DFT results

Crystal; System; Method; Remark; min E_seg vs. substitutional solute in bulk Ru (E_seg < 0: segregation favored) [eV]
Pd solute at the (11-21)[1-100] symmetrical tilt grain boundary in hcp Ru; Γ = 1/0.84 atoms/nm²; GGA-PBEsol; the same calculation in r2SCAN missed its lab check; -0.26